DFT results

* the gas-phase dissociative ionization e⁻ + HfCl → Hf⁺ + Cl + 2 e⁻: ωB97M-V//ωB97X-D3(BJ) (remark: not checked against measurements; includes a large, rough spin-orbit shift; spin-contaminated; an atom's spin-orbit lowering may be too small) minimum energy thermochemically required for the reaction at 0 K 11.53 eV
* EI fragmentation CrO2Cl(NH2) + e⁻ → [NH2]⁺ + CrO2Cl + 2e⁻ (gas phase): CCSD(T)//ωB97X-D3(BJ) (remark: not checked against measurements; some of this molecule's thresholds have a large triples correction; spin-contaminated) minimum energy thermochemically required for the reaction at 0 K 14.57 eV
* gas-phase dissociative electron attachment e⁻ + InMe2(OSiH3) → InMe(OSiH3) + CH3⁻: ωB97M-V//ωB97X-D3(BJ) (remark: not checked against measurements) minimum energy thermochemically required for the reaction at 0 K 2.63 eV
* gas-phase ion-pair formation e⁻ + SeMe → Se⁻ + CH3⁺ + e⁻: PBE0-D3(BJ)//ωB97X-D3(BJ) (remark: not checked against measurements) minimum energy thermochemically required for the reaction at 0 K 10.73 eV
* the gas-phase dissociative ionization e⁻ + SiF3(OSiMe3) → SiF2(OSiMe3)⁺ (rearranged) + F + 2 e⁻: ωB97M-V//ωB97X-D3(BJ) (remark: not checked against measurements) minimum energy thermochemically required for the reaction at 0 K 12.87 eV
* gas-phase dissociative electron attachment e⁻ + AlCl(SMe) → AlCl⁻ + SMe: ωB97M-V//ωB97X-D3(BJ) (remark: not checked against measurements) minimum energy thermochemically required for the reaction at 0 K 1.59 eV
* the gas-phase dissociative ionization e⁻ + SbCl2(NCO) → SbCl(NCO)⁺ + Cl + 2 e⁻: CCSD(T)//ωB97X-D3(BJ) (remark: not checked against measurements) minimum energy thermochemically required for the reaction at 0 K 11.50 eV
* electron-induced dipolar dissociation of gaseous PH2Br into H⁻ and PHBr⁺: B2GP-PLYP-D3(BJ)//ωB97X-D3(BJ) (remark: not checked against measurements) minimum energy thermochemically required for the reaction at 0 K 11.56 eV
* gas-phase dissociative ionization e⁻ + SnMe(OMe)3 → Sn(OMe)3⁺ + CH3 + 2 e⁻: PBE0-D3(BJ)//ωB97X-D3(BJ) (remark: not checked against measurements) minimum energy thermochemically required for the reaction at 0 K 10.38 eV
* gas-phase ion-pair formation e⁻ + GaCl(NEt2) → Ga(NEt2)⁺ + Cl⁻ + e⁻: PBE0-D3(BJ)//ωB97X-D3(BJ) (remark: not checked against measurements) minimum energy thermochemically required for the reaction at 0 K 6.13 eV
* process TiOF(g) + e⁻ → TiO(g) + F⁺(g) + 2e⁻: PBE0-D3(BJ)//ωB97X-D3(BJ) (remark: not checked against measurements) minimum energy thermochemically required for the reaction at 0 K 23.11 eV
* electron-induced dipolar dissociation of gaseous NiCl2(NH3) into Cl⁻ and NiCl(NH3)⁺: r2SCAN-D4//ωB97X-D3(BJ) (remark: not checked against measurements) minimum energy thermochemically required for the reaction at 0 K 7.60 eV
* the gas-phase dissociative ionization e⁻ + MeCp → C5H4⁺ (SMILES [C]1C=CC=C1) + CH3 + 2 e⁻, parent molecule: methylcyclopentadienyl radical: r2SCAN-D4//ωB97X-D3(BJ) (remark: not checked against measurements) minimum energy thermochemically required for the reaction at 0 K 12.64 eV
* dissociative electron capture by gaseous AsCl2Br to give AsCl2 + Br⁻: B2GP-PLYP-D3(BJ)//ωB97X-D3(BJ) (remark: not checked against measurements) minimum energy thermochemically required for the reaction at 0 K -0.67 eV
* the gas-phase dissociative ionization e⁻ + SiH(NMe2)2 → SiH(NMe2) + NMe2⁺ + 2 e⁻: B2GP-PLYP-D3(BJ)//ωB97X-D3(BJ) (remark: not checked against measurements; a ground state's spin is unsure; the ion is taken intact, though it has a lower isomer) minimum energy thermochemically required for the reaction at 0 K 11.04 eV
* gas-phase ion-pair formation e⁻ + Zn(SiMe3) → Zn⁺ + SiMe3⁻ + e⁻: B2GP-PLYP-D3(BJ)//ωB97X-D3(BJ) (remark: not checked against measurements) minimum energy thermochemically required for the reaction at 0 K 9.10 eV